| Crystal | Space group | System | Functional | Remark | Result |
|---|---|---|---|---|---|
| amorphous Al2O3 with 7.2 OH/nm² | - | reaction C6H6N* + H2O → aniline + OH* at a full inhibitor layer of aniline (bound by aniline + OH* → C6H6N* + H2O; 4.5 per nm²), simulation cell cross-section 1.11 nm² | optB88-vdW//r2SCAN+rVV10 | r2SCAN+rVV10 missed its lab check on layers' densities and losses; a higher saddle may lie on the way; one patch of a glass that a learned potential made; the slab has a lower form | activation barrier (from the adsorbed state) 1.26 eV; transition-state energy (relative to the separated reactants) 0.35 eV |
| nickel silicide (Ni3Si) | Pm-3m | C_i center, lowest-energy site, C coordinated by 6 Ni | r2SCAN | - | Bader charge of C -0.77 e; Bader volume of C 6.4 Å³ |
| bcc-Mo Σ17(530)[001] STGB (solute: Si) | - | with 1.15 solute atoms per square nanometre | RPBE | the same calculation in r2SCAN missed its lab check | segregation energy from its most stable site in bulk Mo (negative if bound) (most stable site) -0.57 eV |
| amorphous Si2N2O (1.7 NH2/nm², 3.4 OH/nm², 3.4 NH/nm²) | - | reaction N-H* + Si3H8 → N-SiH(SiH3)2* + H2, simulation cell cross-section 1.18 nm² | r2SCAN+rVV10 | not checked against measurements; its edge-sharing tetrahedra may be unusually reactive; one patch of a glass that a learned potential made; the slab has a lower form | reaction energy (from the separated reactants to the adsorbed products) -0.66 eV; reaction energy (from the separated reactants to the separated products) -0.63 eV; desorption energy of the gaseous product 0.03 eV |
| β-Si3N4(0001) with 6.0 NH2/nm² and 6.0 NH/nm² | - | band of the torsion of CH3 bonded to N (mixed with the rock of CH3 bonded to N; the higher in wavenumber of 2 such; 2 modes per cell) at the reacting site after the step N-H* + HfCp(NMe2)3 → N-Hf(C5H5)(NMe2)2* + HNMe2, supercell cross-section 1.5 nm² | PBEsol | not checked against measurements; the product may have lower forms; less sure, as it couples to atoms that were held | infrared intensity (per cell, field normal to the surface) 8.3 km/mol |
| amorphous SiO2 with 4.1 OH/nm² | - | reaction O-H* + WF6 → O-WF5* + HF at a full inhibitor layer of (dimethylamino)trimethylsilane (bound by SiMe3(NMe2) + H* → SiC3H9* + C2H7N; 2.8 per nm²), 1.45 nm² supercell, gas pressure 10 Pa | transition-state theory on HSE06-D3(BJ)//r2SCAN+rVV10 | not checked against measurements; one patch of a glass that a learned potential made; the slab has a lower form; with estimated vibrations | log10 of the rate constant of the reaction from the adsorbed state in s⁻¹ (400 °C) -4.5 |
| the gas-phase dissociative ionization e⁻ + SnCl3(dmae) → SnCl2(dmae) + Cl⁺ + 2 e⁻ | - | dmae: 2-dimethylaminoethoxo | ωB97M-V//ωB97X-D3(BJ) | not checked against measurements | thermochemical threshold energy at 0 K 16.60 eV |
| indium gallium oxide (amorphous, 1 In per 5 Ga) | - | O atom (neighbours Ga at 1.82 Å (which has 4 O), Ga at 2.04 Å (4 O), Ga at 2.05 Å (4 O); 1.6 Å from the defect) at an O vacancy (charge +1; the missing O was bonded to 3 Ga; nearest metals Ga at 1.5 Å, Ga at 1.9 Å, Ga at 2.1 Å, Ga at 3.2 Å and Ga at 3.5 Å) | LAK on r2SCAN geometries | not checked against measurements; a learned potential made the glass; this form is never the stable one in HSE06 | isotropic ¹⁷O hyperfine coupling -140 MHz; principal ¹⁷O hyperfine value (smallest in size) -125 MHz; principal ¹⁷O hyperfine value (middle in size) -126 MHz; principal ¹⁷O hyperfine value (largest in size) -170 MHz |